Calculated properties

[B2GP-PLYP-D3(BJ)//ωB97X-D3(BJ)] gas-phase dissociative electron attachment e⁻ + SH(NMe2) → S(NMe2)⁻ + H (remark: not checked against measurements): reaction threshold energy from thermochemistry at 0 K = 1.70 eV
[B2GP-PLYP-D3(BJ)//ωB97X-D3(BJ)] gas-phase dissociative electron attachment e⁻ + Ru(MeCp)H → Ru(MeCp) + H⁻ (remark: not checked against measurements): reaction threshold energy from thermochemistry at 0 K = 2.70 eV
[r2SCAN-D4//ωB97X-D3(BJ)] reaction GaH₃(PH₃)(g) + e⁻ → GaH₂(PH₃)⁺(g) + H⁻(g) + e⁻ (remark: not checked against measurements): reaction threshold energy from thermochemistry at 0 K = 8.70 eV
[CCSD(T)//ωB97X-D3(BJ)] process e⁻ + SiF₂(OH)₂ → SiF₂(OH) + OH⁻ (dissociative attachment, gas phase) (remark: not checked against measurements): reaction threshold energy from thermochemistry at 0 K = 4.20 eV
[PBE0-D3(BJ)//ωB97X-D3(BJ)] reaction ZnFBr(g) + e⁻ → ZnF⁺(g) + Br⁻(g) + e⁻ (remark: not checked against measurements): reaction threshold energy from thermochemistry at 0 K = 10.05 eV
[B2GP-PLYP-D3(BJ)//ωB97X-D3(BJ)] gas-phase dissociative ionization e⁻ + InCl2(Me-amd) → InCl2⁺ + Me-amd + 2 e⁻, Me-amd: N,N'-dimethylacetamidinato (remark: not checked against measurements): reaction threshold energy from thermochemistry at 0 K = 11.80 eV
[PBE0-D3(BJ)//ωB97X-D3(BJ)] gas-phase dissociative electron attachment e⁻ + ZrCpBr → ZrCp⁻ + Br (remark: not checked against measurements): reaction threshold energy from thermochemistry at 0 K = 4.25 eV
[PBE0-D3(BJ)//ωB97X-D3(BJ)] gas-phase dissociative ionization e⁻ + TaCl3(OiPr) → TaCl2(OiPr)⁺ + Cl + 2 e⁻ (remark: not checked against measurements): reaction threshold energy from thermochemistry at 0 K = 11.00 eV